compound & case & method & remark & ⁶⁷Zn NQCC (C_Q) [MHz] \\
\hline
amorphous-phase InGaZnO$_{4}$ & Zn atom (bonded to 4 O; 3.41 Å from the defect) at interstitial H (charge -1; as a hydroxyl; nearest metals Zn at 2.3 Å, Ga at 2.5 Å, Zn at 2.8 Å, Ga at 2.9 Å and Ga at 3.2 Å) & LAK on r2SCAN geometries & such values missed their lab check; a learned potential made the glass; it may ionize in a larger cell; metals trap two of the electrons, and in HSE06 such forms are almost never as stable as charge +1; includes a lasting rearrangement of the glass & 32.2 \\